DFT results

[r²SCAN on r²SCAN+rVV10 geometries] clean α-Al2O3(0001), surface O atom (bonded to 3 Al, and to Si of the adsorbate; 0.1 Å below the adsorbate-free surface's top heavy atom; one of 3 alike) beside reacted SiH2 (split into Si (on O) and 2 × H (on Al)), θ = 0.73 nm⁻² (remark: other products may be lower): ground-state q_Bader(O) = -1.70 e, QTAIM charge of O in the presence of the core hole, including the hole's charge = -1.00 e, range of initial-state O 1s core-level shifts among like atoms (max − min) = 0.27 eV
[ωB97M-V/C-PCM//B3LYP-D4] wet-etch step in which aqueous HF and H3O⁺ together break the Si-O bond of the SiGe oxide model Si(OH)3-OGe(OH)3, associative mechanism, not the lowest pathway located, 3 additional explicit waters, preformed etchant complex at 1 mol/L (remark: this method missed its lab check): free energy of activation ΔG_act (25 °C, max. rise from reactants or any prior minimum) = 77.7 kJ/mol